Task: estimate the HSE06 result for CuGaCl₄ [P4̄2c].
Answer: theoretical least direct gap 3.86 eV

Task: estimate the r2SCAN result for Rb2RhInH6 [Fm-3m].
Answer: density-of-states mass of the electrons 5.29 mₑ, electron mass in the lightest direction 0.35 mₑ, electron mass in the heaviest direction 0.35 mₑ, electrons' distance to the next band at their edge 0.89 eV, density-of-states mass of the holes 0.47 mₑ and hole mass in the lightest direction 0.15 mₑ